First-principles data

Mo2V2S3Te5 (P3m1) was studied in rVV10, where its density of states within about 0.4 eV of the Fermi level equals 0.367 states/eV per atom, its spin polarisation near the Fermi level equals -17.07 % and its largest spin moment on one atom equals 0.897 μB. Neutral antisite aluminum on the germanium sublattice (AlGe) in La3RhAl3Ge2 (P31m) (27-atom supercell, elemental reference states) was studied in BEEF-vdW (remark: doubtful: it includes the strain energy of another functional's geometry), where its defect formation energy equals 0.98 eV.